DFT results

TaW5Nb2 (space group I4/mmm, #139), on the lattice of TaW5Mo2 by PBEsol → electrical resistivity at 300 K 3 μΩ·cm
La2AgAu (space group Amm2, #38) by PBEsol → electrical resistivity at 300 K 46 μΩ·cm